alpha-quartz silica, O-site C, charge 0, spin 1, about C1 symmetry, nucleus: O with 2 Si at 1.61 to 1.62 Å, 2.73 Å from the atom with the most spin; DD-PBE0 on HSE06 geometries; isotropic ¹⁷O hyperfine constant A_iso -12.3 MHz; uniaxial hyperfine constant b of the oxygen-17 nucleus (A∥ = a + 2b) -1.98 MHz; ¹⁷O CQ -5.22 MHz; Voronoi spin population of the atom 0.030 electrons